NiCp2 adsorbed on bare monoclinic HfO2(-111) (coverage 0.76 per nm², intact) was studied in r2SCAN+rVV10, where its shortest bond from adsorbate C to surface Hf equals 2.93 Å and its largest change in Ni-C bond length on adsorption equals -0.023 Å.
Within rev-vdW-DF2, Hf/N-terminated HfN(100) with adsorbed CHCCH is found to have a shortest bond from adsorbate C to surface Hf of 2.25 Å, a C-H bond length within the adsorbate of 1.10 Å and a C-C bond length within the adsorbate of 1.32 Å.